Ca4OF6 (space group P42/nmc) / r2SCAN meta-GGA / calculated minimum direct band gap: 5.39 eV
ZrNiSb (space group Pnma) / DFT (PBE) / ΔH_f: -0.64 eV per atom